Simulation summary

- AlN, Hf_Al–Ti_Al complex, charge -1, spin 3/2, about C1 symmetry, nucleus: N with 2 Al at 1.80 to 1.82 Å, 1 Hf at 2.02 Å and 1 Ti at 2.07 Å, 2.07 Å from the atom with the most spin: DD-PBE0 on HSE06 geometries (remark: the ground state is unsure) isotropic part of the nitrogen-14 hyperfine tensor -1.32 MHz, axial part b of the ¹⁴N hyperfine interaction (A∥ = a_iso + 2b) -0.78 MHz, ¹⁴N quadrupole coupling constant e²qQ/h -0.70 MHz, spin density integrated over the atom's Voronoi cell 0.102 electrons
- GaN, Fe_Ga–Nᵢ complex, charge +2, spin 2, about C1 symmetry, nucleus: N with 1 N at 1.18 Å, 1 Fe at 2.04 Å and 1 Ga at 2.24 Å, part of the defect, 2.04 Å from the atom with the most spin: HSE06 hybrid DFT (remark: may be spin-contaminated) isotropic part of the nitrogen-14 hyperfine tensor 2.51 MHz, axial part b of the ¹⁴N hyperfine interaction (A∥ = a_iso + 2b) -2.79 MHz, ¹⁴N quadrupole coupling constant e²qQ/h 4.09 MHz, EFG asymmetry parameter η 0.40, spin density integrated over the atom's Voronoi cell -0.201 electrons, integrated p spin density inside the atomic PAW sphere -0.143 electrons
- c-BN, Hᵢ–Hᵢ complex, charge +1, spin 1/2, about C3v symmetry, nucleus: N with 4 B at 1.51 to 1.58 Å, 2.01 Å from the atom with the most spin, mean of 3 alike: DD-PBE0 on HSE06 geometries (remark: this charge is never the stable one) isotropic part of the nitrogen-14 hyperfine tensor 5.75 MHz, axial part b of the ¹⁴N hyperfine interaction (A∥ = a_iso + 2b) 2.72 MHz, ¹⁴N quadrupole coupling constant e²qQ/h 0.77 MHz, spin density integrated over the atom's Voronoi cell 0.036 electrons